First-principles data

According to r2SCAN, tetragonal Zr<sub>2</sub>TiO<sub>6</sub> (space group P4<sub>2</sub>/mnm) has an E<sub>f</sub> of -3.54 eV atom⁻¹.